TiSn3S7Se (R3m), As substituting for S (site 3 of 3), 1 in 14 / HSE06 / calculated largest gap near EF 0.876 eV / calculated E_LUMO − E_HOMO 0.000 eV
In₄HgP₄S (R3m), selenium-on-sulfur substitution, 1 out of 4 / r²SCAN+D3(BJ)-ATM / calculated largest gap near EF 0.789 eV / calculated E_LUMO − E_HOMO 0.789 eV